## 4H-SiC (space group P63mc), O on C's site, 4H polytype, charge +2, on the C site with 4 Si at 1.88 to 1.90 Å, atom: C with 4 Si at 1.84 to 1.93 Å, 3.1 Å from the defect
PBEsol ΔSCF on r2SCAN geometries results
remark: such values missed their lab check
C 1s BE shift referenced to the same crystallographic site in the pristine host: 0.95 eV
C 1s core-level binding energy shift relative to the average over C sites in the perfect crystal: 0.98 eV

## clean (110)-oriented RuAl surface, C atom (in C2H6N; bonded to 3 H and N) of reacted Sn(NMe2)4 (split into C6H18N3Sn (on Al and Ru) and C2H6N (on Al and Ru)), coverage 1.00 per nm²
RPBE ΔSCF on r2SCAN+rVV10 geometries results
remark: not checked against measurements; other products may be lower
C 1s binding energy shift with respect to C bound to 3 H and one N in gas-phase TDMASn after adding the work function of the adsorbate-free surface: -1.20 eV

## bare Ru(0001), C atom (in C8H10O2Ru; bonded to 3 H and C; one of 2 alike) of the adsorbed product of the step Ru(dmbd)(CO)3 → Ru(dmbd)(CO)2* + CO* (dmbd = 2,3-dimethylbutadiene), coverage 0.99 per nm²
RPBE ΔSCF on r2SCAN+rVV10 geometries results
remark: not checked against measurements; the product may have lower forms; a charge-transfer final state, so the main line may lie higher
core-level C 1s binding-energy shift (relative to C bonded to 3 H and C in gaseous Ru(dmbd)(CO)3, after adding the adsorbate-free surface's work function): -1.38 eV

## model 2 of the polar SiO2/4H-SiC interfaces, C atom (bonded to 4 Si at 1.88 to 1.90 Å; 6.4 Å into the 4H-SiC from the interface at the Si face (0001) of 4H-SiC) in a stack
r2SCAN ΔSCF on HSE06 geometries results
remark: atoms' shifts narrowly missed their lab check; one small model of the interface
carbon 1s binding energy minus its average over the interior of the 4H-SiC: -0.01 eV

## diamond cubic Si (space group Fd-3m), interstitial C, charge 0, atom: C with 3 Si at 1.73 to 1.81 Å, part of the defect
PBEsol ΔSCF on r2SCAN geometries results
remark: such values missed their lab check; one k-point can split like atoms by about 0.3 eV; r2SCAN's shift here is over 100% off that measured for like bonds
C 1s binding energy minus that of carbon substituting for silicon in charge state 0: -2.27 eV

## α-cristobalite SiO2(101) with 4.9 single silanols per nm², C atom (in C9H17N2Zr; bonded to 3 H and N; one of 4 alike) of the adsorbed product of the step O-H* + ZrCp(NMe2)3 → O-Zr(C5H5)(NMe2)2* + HNMe2, coverage 0.61 per nm²
r2SCAN ΔSCF on r2SCAN+rVV10 geometries results
remark: not checked against measurements; the product may have lower forms
ΔEB(C 1s) vs. gas-phase CpZr[N(CH3)2]3 (C bonded to 3 H and N): 0.31 eV
initial-state part of the C 1s shift (relative to C bonded to 3 H and N in gaseous ZrCp(NMe2)3): 0.75 eV
final-state (screening) part of the C 1s shift (relative to C bonded to 3 H and N in gaseous ZrCp(NMe2)3): -0.44 eV

## bare Ir(111), C atom (bonded to H and 2 C, and to Ir of the surface; C-C 1.43 to 1.48 Å, C-surface Ir 2.28 Å) of intact adsorbed CpH, coverage 0.98 per nm²
RPBE ΔSCF on r2SCAN+rVV10 geometries results
remark: not checked against measurements
core-level C 1s binding-energy shift (relative to C bonded to H and 2 C in gaseous CpH, 1.35 and 1.46 Å from its heavy neighbours, after adding the adsorbate-free surface's work function): -0.73 eV

## clean Mo(110), C atom (bonded to 3 H and S) of intact adsorbed MeSO3H, coverage 0.89 per nm²
RPBE ΔSCF on r2SCAN+rVV10 geometries results
remark: not checked against measurements; at best metastable, as a reacted form is lower; the hole is probably overscreened in this small cell; a charge-transfer final state, so the main line may lie higher
core-level C 1s binding-energy shift (relative to C bonded to 3 H and S in gaseous MeSO3H, after adding the adsorbate-free surface's work function): -0.48 eV

## alpha-Al2O3 (space group R-3c, rhombohedral), C_Al-Cl_O complex, charge +2, atom: C with 3 O at 1.29 to 1.30 Å, part of the defect
PBEsol ΔSCF on r2SCAN geometries results
remark: such values missed their lab check; less sure, as charge may have moved towards the hole
C 1s binding energy minus that of carbon substituting for aluminum in charge state +1: 0.20 eV

## adsorbate-free (111) surface of CoSi2 with Si/Co/Si as its top three atomic layers, C atom (in CH3AlCl; bonded to 3 H and Al) of reacted AlMe2Cl (split into CH3AlCl (on Co and Si) and CH3 (on Si)), coverage 0.91 per nm²
r2SCAN ΔSCF on r2SCAN+rVV10 geometries results
remark: not checked against measurements; other products may be lower
C 1s binding energy shift relative to C bonded to 3 H and Al in gas-phase AlMe2Cl, with the work function of the adsorbate-free surface added: -1.29 eV
initial-state part of the C 1s shift (relative to C bonded to 3 H and Al in gaseous AlMe2Cl, after adding the adsorbate-free surface's work function): 0.65 eV
final-state (screening) part of the C 1s shift (relative to C bonded to 3 H and Al in gaseous AlMe2Cl, after adding the adsorbate-free surface's work function): -1.94 eV

## amorphous HfO2 with a surface OH density of 6.7 nm⁻², C atom (bonded to H and 2 N; C-N 1.33 to 1.34 Å) of intact adsorbed 1,2,4-triazole, coverage 0.84 per nm²
PBEsol ΔSCF on r2SCAN+rVV10 geometries results
remark: not checked against measurements; one small patch, and a learned potential made the glass; less sure, as electrons probably drifted into a level that the hole pulls down
core-level C 1s binding-energy shift (relative to C bonded to H and 2 N in gaseous triazole, 1.32 and 1.34 Å from its heavy neighbours): -1.10 eV

## clean C54 TiSi2(001) surface, C atom (in C2H6In; bonded to 3 H and In) of reacted InMe3 (split into C2H6In (on Si and Ti) and CH3 (on Si)), coverage 0.64 per nm²
RPBE ΔSCF on r2SCAN+rVV10 geometries results
remark: not checked against measurements; the thin slab distorts; the surface is metastable, as it has a lower form; other products may be lower
ΔEB(C 1s) relative to gas-phase TMIn (C bound to 3 H and In), with Φ of the adsorbate-free surface added to the adsorbate's EB: -1.53 eV